## amorphous Si3N4 with areal densities of 4.3 × 10¹⁴ NH2/cm² and 4.3 × 10¹⁴ NH/cm², surface N atom (bonded to 2 H and Si, and to Hf of the adsorbate; level with the adsorbate-free surface's top heavy atom) beside intact adsorbed HfI4, θ = 0.86 nm⁻²
HSE06 ΔSCF on r2SCAN+rVV10 geometries results
remark: its lab check passed, but had no case like this; one small patch, and a learned potential made the glass; the surface is metastable, as it has a lower form; at best metastable, as a reacted form is lower
core-level N 1s binding energy (from the vacuum level of the adsorbate-free surface, calibrated to one measured line): 403.32 eV
core-level N 1s binding-energy shift (relative to the substrate's own line): 2.24 eV

## SiO2 (amorphous, 4.1 surface OH per nm²), N atom (in C12H31MoN4; bonded to C and Mo; accepting an H bond from O; one of 2 alike) of reacted Mo(NtBu)2(NMe2)2 (turned into C12H31MoN4 (with H from the slab, on O)), θ = 0.34 nm⁻²
PBEsol ΔSCF on r2SCAN+rVV10 geometries results
remark: its lab check passed, but had no case like this; one small patch, and a learned potential made the glass; the surface is metastable, as it has a lower form; other products may be lower
core-level N 1s binding energy (from the vacuum level of the adsorbate-free surface, calibrated to one measured line): 402.47 eV